Simulation summary

## marcasite-type ruthenium dinitride, +3% [001] uniaxial strain
r2SCAN results
maximum distance from N to its first-shell neighbors: 1.329 Å
⟨ε⊥⟩: -0.554 %

## ZrTiPt2Cu2In2 (space group P-4m2)
MACE-MPA-0 (machine-learned potential) results
min. optical phonon freq. at Γ (imag. as negative): -38.73 cm⁻¹

## RbNa2TaSe4 (space group I-42m)
r2SCAN results
static dielectric constant ε0: 7.8

## ordered In0.25Al0.75N (space group Pmm2)
LDA results
volume per atom: 11.3 Å3/atom

## Mg2SiSe4 (space group I-42m)
vdW-DF results
volume per atom: 28.7 Å3/atom

## chalcopyrite magnesium silicon arsenide (space group I-42d)
r2SCAN+D3(BJ) results
volume per atom: 23.0 Å3/atom

## Cu2AlGaTe4 (space group I-4)
HSE06 results
volume per atom: 27.7 Å3/atom

## Ca2Pd3Sb (space group R-3m)
r2SCAN+D3(BJ) results
formation energy: -0.84 eV atom⁻¹

## ordered Pd5Zn0.5Cd0.5 (space group C2/m)
MACE-MPA-0 (machine-learned potential) results
compression modulus: 143 GPa

## PbCu2O3 (space group P2/m)
r2SCAN results
volume per atom: 13.7 Å3/atom

## Mo4W5 (space group P-3m1)
r2SCAN results
min. optical phonon freq. at Γ (imag. as negative): 120.3 cm⁻¹

## LiYSe2 (space group P3m1)
PBEsol results
compression modulus: 41 GPa

## BaSbAsO6 (space group P312), 4 GPa
HSE06 results
remark: without LO-TO splitting
top zone-centre optical mode: 735 cm⁻¹

## MoP (space group P-6m2), +1.5% biaxial strain in the (11-20) plane
r2SCAN results
min. optical phonon freq. at Γ (imag. as negative): 380.8 cm⁻¹

## LaLu3N2Se2F2 (space group Cm), +1% (010) biaxial strain, out-of-plane dimension fixed
PBEsol results
static dielectric constant ε0: 15.7

## Na2HfSeO6 (space group R-3)
HISS+SOC results
volume per atom: 10.7 Å3/atom

## TaMoS3Te (space group P3m1), +2% (0001) biaxial strain, out-of-plane dimension fixed
r2SCAN+D3(BJ) results
calculated band gap Eg: 0.00 eV

## La2PdZnAs2O2 (space group P-4m2), -0.8% uniaxial strain along [100]
HSE06 results
calculated band gap Eg: 0.00 eV

## CaY2F8 (space group C2/m)
PBEsol results
remark: without LO-TO splitting
top zone-centre optical mode: 522 cm⁻¹

## Co5PtCu6 (space group P-62m)
EAM (force field) results
volume per atom: 11.6 Å3/atom

## YAgTe2 (space group P2/m)
LDA results
volume per atom: 29.1 Å3/atom

## Ga4AlAs3N2 (space group C2)
r2SCAN results
volume per atom: 17.2 Å3/atom

## Cs2ThBr2Cl3I (space group Fmm2)
PBEsol results
remark: doubtful: the cell and its end members may not have kept one structure
mixing energy relative to Cs2ThBr5I and Cs2ThCl5I in the I4mm structure: 0.970 meV/atom

## AlZrTa (space group Cmme)
HSE06 results
DOS within ~0.2 eV of EF: 0.920 states/eV per atom

## KTaF6 (space group Fm-3m)
PET-MAD-S 1.6+D3(BJ) (machine-learned potential) results
remark: without LO-TO splitting
top zone-centre optical mode: 687 cm⁻¹

## Zn4Al (space group Cmmm), at the lattice parameters of Au4Al
r2SCAN+D4+SOC results
DOS within ~0.2 eV of EF: 0.293 states/eV per atom

## Ba2CuSi (space group R3m)
HSE06 results
calculated band gap Eg: 0.00 eV

## LaPtZn (space group P-6m2)
r2SCAN results
ρλ figure of merit for basal-plane transport: 12.74 10⁻¹⁶ Ω m²
ρλ product along [001]: 14.46 10⁻¹⁶ Ω m²

## Au3AgZn2 (space group P4/mmm)
r2SCAN results
DOS within ~0.2 eV of EF: 0.248 states/eV per atom

## VCrNi8 (space group P4/m)
HSE06 results
calculated band gap Eg: 0.00 eV

## SrLiAs (space group P63/mmc)
PET-OMat-S (machine-learned potential) results
compression modulus: 39 GPa

## ordered Ga0.8Al0.2N (space group R3m)
optB86b-vdW results
hole effective mass mh* harmonically averaged over directions: 0.465 m_e